Computed values

Crystal, Space group, Method, Cohesive energy [eV per atom], observed
tetragonal tin monoxide, -, r2SCAN+rVV10, 4.58, "cohesive energy = 837.1 kJ/mol, or 4.338 eV per atom (enthalpy of atomisation at 298.15 K)"
EuBiW2O9, "Pnma, No. 62", r²SCAN, 5.89, -
Fe2BP3O12, P63/m, r2SCAN+rVV10, 5.65, -
monoclinic silver telluride, -, r2SCAN+rVV10, 3.03, cohesive energy = 2.82 eV per atom (heats of formation)
chromium(III) fluoride (CrF3), "R-3c, No. 167", r2SCAN+rVV10, 4.73, cohesive energy = 4.35 eV per atom (heats of formation)
rubidium hexafluorozirconate (Rb2ZrF6), "P-3m1, No. 164", r2SCAN+rVV10, 5.15, -
RbSn2Br5, I4/mcm, r2SCAN+rVV10, 3.06, -
γ′-Fe4N, Pm-3m, r2SCAN+rVV10, 4.98, -
RbTi2(PO4)3, "R-3c, No. 167", r²SCAN, 5.79, -
alpha-Cd3P2, P42/nmc, r²SCAN, 2.15, -
spinel iron chromite, -, r²SCAN, 5.42, -
tetragonal lanthanum dicarbide, -, r²SCAN, 6.71, -